Computed values

Q: What does r²SCAN give for orthorhombic RuAl2 (#62) (remark: without LO-TO splitting)?
A: The highest zone-center phonon frequency is 436 cm⁻¹.

Q: What does MACE-MPA-0 (machine-learned potential) give for orthorhombic MgCa2S3 (#71)?
A: The volume is 22 Å³ per atom.

Task: estimate the GGA-PBEsol result for RuNiCu (P4mm).
Answer: formation energy 0.2 eV per atom

Task: estimate the r²SCAN result for hexagonal Sc2MoB6 (#191).
Answer: density 4.935 g/cm³, mean distance to the nearest neighbour 1.996 Å, lattice constant a 5.346 Å, lattice constant c 3.409 Å and mean distance from the Mo site to its 12 nearest neighbours 2.450 Å